According to rev-vdW-DF2, Co diffusion along the coincidence interface of Cu(111) with two sheets of graphene (surface cell ratio 12:13, relative rotation 16.1°, residual graphene strain -1.5% / -1.5%) (remark: the same calculation in r2SCAN missed its lab check; an idealized interface) has an E_m(Co_Cu–V_Cu) along [-101] of 0.93 eV, an E_m(Co_Cu–V_Cu) along [1-21] of 0.93 eV, a barrier to cobalt migration by an interstitial or interstitialcy mechanism along [-101] of 0.53 eV and a barrier to cobalt migration by an interstitial or interstitialcy mechanism along [1-21] of 0.53 eV.